crystal & symmetry & method & remark & result \\
\hline
CaMnO$_2$Br & C2/m, monoclinic & hybrid DFT (HSE06) & - & largest magnitude of the magnetisation integrated over one Mn-centred atomic sphere 3.26 μ_B \\
CrBrCl$_2$ & C2/m, monoclinic & hybrid DFT (HSE06) & - & largest magnitude of the magnetisation integrated over one Cr-centred atomic sphere 2.79 μ_B \\
BiTi4S8 & F-43m & hybrid DFT (HSE06) & - & largest magnitude of the magnetisation integrated over one Ti-centred atomic sphere 0.64 μ_B \\
BaCoIrGe2 & I-4m2 & hybrid DFT (HSE06) & - & largest magnitude of the magnetisation integrated over one Co-centred atomic sphere 1.62 μ_B \\
RaNi$_2$(AsO$_4$)$_2$ & R$\bar{3}$, rhombohedral & hybrid DFT (HSE06) & - & largest magnitude of the magnetisation integrated over one Ni-centred atomic sphere 1.73 μ_B \\
Al2TiI2Br6 & C2/m & hybrid DFT (HSE06) & - & largest magnitude of the magnetisation integrated over one Ti-centred atomic sphere 1.62 μ_B \\
potassium copper scandium chloride (KCuScCl$_6$) & C2, monoclinic & hybrid DFT (HSE06) & - & largest magnitude of the magnetisation integrated over one Cu-centred atomic sphere 0.68 μ_B \\
GdFe3(BO3)4 & R32 & hybrid DFT (HSE06) & - & largest magnitude of the magnetisation integrated over one Gd-centred atomic sphere 6.91 μ_B; largest magnitude of the magnetisation integrated over one Fe-centred atomic sphere 4.08 μ_B \\
silver nickel cobalt fluoride (AgNiCo$_2$F$_8$) & Cmmm, orthorhombic & hybrid DFT (HSE06) & - & largest magnitude of the magnetisation integrated over one Co-centred atomic sphere 2.63 μ_B; largest magnitude of the magnetisation integrated over one Ni-centred atomic sphere 1.77 μ_B; largest magnitude of the magnetisation integrated over one Ag-centred atomic sphere 0.60 μ_B \\
sodium copper nickel fluoride (NaCuNi$_2$F$_8$) & Cmmm, orthorhombic & hybrid DFT (HSE06) & - & largest magnitude of the magnetisation integrated over one Ni-centred atomic sphere 1.71 μ_B; largest magnitude of the magnetisation integrated over one Cu-centred atomic sphere 1.25 μ_B \\
LiAg4F7 & P1 & hybrid DFT (HSE06) & - & largest magnitude of the magnetisation integrated over one Ag-centred atomic sphere 0.57 μ_B; largest magnitude of the magnetisation integrated over one F-centred atomic sphere 0.12 μ_B \\
La2NiRhO6 & C2/m & hybrid DFT (HSE06) & - & largest magnitude of the magnetisation integrated over one Ni-centred atomic sphere 1.70 μ_B; largest magnitude of the magnetisation integrated over one Rh-centred atomic sphere 0.64 μ_B; largest magnitude of the magnetisation integrated over one O-centred atomic sphere 0.10 μ_B \\
nickel gallium chromium oxide (NiGaCrO$_4$) & Imma, orthorhombic & hybrid DFT (HSE06) & - & largest magnitude of the magnetisation integrated over one Cr-centred atomic sphere 2.46 μ_B; largest magnitude of the magnetisation integrated over one Ni-centred atomic sphere 1.70 μ_B \\
lithium iron platinum oxide (Li$_4$FePtO$_6$) & C2, monoclinic & hybrid DFT (HSE06) & - & largest magnitude of the magnetisation integrated over one Fe-centred atomic sphere 3.65 μ_B; largest magnitude of the magnetisation integrated over one O-centred atomic sphere 0.13 μ_B \\
lithium silver manganese chloride (LiAgMnCl$_6$) & P$\bar{3}$1c, trigonal & hybrid DFT (HSE06) & - & largest magnitude of the magnetisation integrated over one Mn-centred atomic sphere 3.37 μ_B \\
Ni$_2$MnFe$_3$(PO$_4$)$_6$ & R3, rhombohedral & hybrid DFT (HSE06) & - & largest magnitude of the magnetisation integrated over one Fe-centred atomic sphere 4.04 μ_B; largest magnitude of the magnetisation integrated over one Mn-centred atomic sphere 2.58 μ_B; largest magnitude of the magnetisation integrated over one Ni-centred atomic sphere 1.78 μ_B \\
CuSe$_3$O$_9$ & Cc, monoclinic & hybrid DFT (HSE06) & - & largest magnitude of the magnetisation integrated over one Cu-centred atomic sphere 0.78 μ_B \\
Cu3O2Cl2 & P-1 & hybrid DFT (HSE06) & - & largest magnitude of the magnetisation integrated over one Cu-centred atomic sphere 0.70 μ_B \\
Li$_3$Cr$_3$SiO$_8$ & R$\bar{3}$m, rhombohedral & hybrid DFT (HSE06) & - & largest magnitude of the magnetisation integrated over one Cr-centred atomic sphere 2.44 μ_B \\
Sr2BiIrO6 & R-3 & hybrid DFT (HSE06) & - & largest magnitude of the magnetisation integrated over one Ir-centred atomic sphere 0.94 μ_B \\
scheelite CeNbO$_4$ & - & hybrid DFT (HSE06) & - & largest magnitude of the magnetisation integrated over one Ce-centred atomic sphere 0.95 μ_B \\
TiCl3 & C2/m & hybrid DFT (HSE06) & - & largest magnitude of the magnetisation integrated over one Ti-centred atomic sphere 0.81 μ_B \\
cesium sodium titanium bromide (CsNa$_2$TiBr$_6$) & P1, triclinic & hybrid DFT (HSE06) & - & largest magnitude of the magnetisation integrated over one Ti-centred atomic sphere 0.88 μ_B \\
rubidium molybdenum oxide (Rb$_3$Mo$_{10}$O$_{30}$) & C2/m, monoclinic & hybrid DFT (HSE06) & - & largest magnitude of the magnetisation integrated over one Mo-centred atomic sphere 0.17 μ_B \\
praseodymium dysprosium ytterbium sulfide (PrDyYb$_2$S$_6$) & P2$_1$/m, monoclinic & hybrid DFT (HSE06) & 4f moments left out & largest magnitude of the magnetisation integrated over one Yb-centred atomic sphere 0.97 μ_B \\
rubidium indium molybdenum fluoride (RbIn$_2$MoF$_8$) & C2/m, monoclinic & hybrid DFT (HSE06) & - & largest magnitude of the magnetisation integrated over one Mo-centred atomic sphere 1.72 μ_B \\
holmium iron iodide (Ho$_7$FeI$_{12}$) & R$\bar{3}$, rhombohedral & hybrid DFT (HSE06) & 4f moments left out & largest magnitude of the magnetisation integrated over one Fe-centred atomic sphere 1.39 μ_B; largest magnitude of the magnetisation integrated over one Ho-centred atomic sphere 0.11 μ_B \\
lithium chromium vanadium oxide (Li$_2$CrVO$_4$) & P2/m, monoclinic & hybrid DFT (HSE06) & - & largest magnitude of the magnetisation integrated over one Cr-centred atomic sphere 2.44 μ_B; largest magnitude of the magnetisation integrated over one V-centred atomic sphere 1.51 μ_B \\
rubidium zinc fluoride (Rb$_3$Zn$_2$F$_8$) & R$\bar{3}$m, rhombohedral & hybrid DFT (HSE06) & - & largest magnitude of the magnetisation integrated over one F-centred atomic sphere 0.12 μ_B \\
Li4FeNbTe2O12 & P1 & hybrid DFT (HSE06) & - & largest magnitude of the magnetisation integrated over one Fe-centred atomic sphere 4.02 μ_B \\
erbium molybdenum oxide (Er$_5$Mo$_2$O$_{12}$) & C2, monoclinic & hybrid DFT (HSE06) & 4f moments left out & largest magnitude of the magnetisation integrated over one Mo-centred atomic sphere 0.48 μ_B \\
rubidium iron bromide (RbFe$_2$Br$_8$) & C2/m, monoclinic & hybrid DFT (HSE06) & - & largest magnitude of the magnetisation integrated over one Fe-centred atomic sphere 3.87 μ_B; largest magnitude of the magnetisation integrated over one Br-centred atomic sphere 0.14 μ_B \\